DFT results

compound & space group & functional & result \\
\hline
Ba$_{2}$HfPtO$_{6}$ & Fm-3m, cubic & r2SCAN+D3(BJ)-ATM & hole eff. mass (directional harmonic avg.) 2.013 m₀; frequency of the highest optical mode at Γ in the computed cell 795.4 cm⁻¹ \\
Ba$_{6}$ZrTe$_{3}$Se$_{5}$ & Fmm2, orthorhombic & DFT (PBEsol) & hole eff. mass (directional harmonic avg.) 0.506 m₀; arithmetic mean of the Voigt and Reuss shear moduli 18.88 GPa; Young's modulus E in the Hill approximation 47.75 GPa; Poisson's ratio from the Hill-averaged bulk and shear moduli 0.264; polycrystalline P-wave velocity 3.455 km s⁻¹ \\
La6Cu2SiGeSe14 & P3 & DFT (PBEsol) & hole eff. mass (directional harmonic avg.) 0.777 m₀; arithmetic mean of the Voigt and Reuss shear moduli 29.68 GPa; Young's modulus E in the Hill approximation 75.95 GPa; frequency of the highest optical mode at Γ in the computed cell 427.0 cm⁻¹; ΔE$_{mix}$ vs. P63 La$_{3}$CuSiSe$_{7}$ and P63 La$_{3}$CuGeSe$_{7}$ 0.139 meV per atom; Poisson's ratio from the Hill-averaged bulk and shear moduli 0.280 \\
Ca3SbBr2Cl & P4/mmm & r2SCAN meta-GGA & hole eff. mass (directional harmonic avg.) 0.382 m₀; frequency of the highest optical mode at Γ in the computed cell 242.7 cm⁻¹; ΔE$_{mix}$ vs. Pm-3m Ca$_{3}$SbBr$_{3}$ and Pm-3m Ca$_{3}$SbCl$_{3}$ 2.630 meV per atom \\